## bare monoclinic HfO2(-111), surface Hf atom (bonded to 5 O, and to C of the adsorbate; 1.0 Å below the adsorbate-free surface's top heavy atom) beside reacted CF2 (split into CF (on Hf and O) and F (on Hf)), coverage 0.76 per nm²
r2SCAN ΔSCF on r2SCAN+rVV10 geometries results
remark: its lab check passed, but had no case like this; its calibration, in a metal, may not carry over; other products may be lower; less sure for a transition metal in a compound
Hf 4f7/2 core ionization energy (relative to the vacuum level of the surface with no adsorbate, calibrated using one experimental peak): 21.51 eV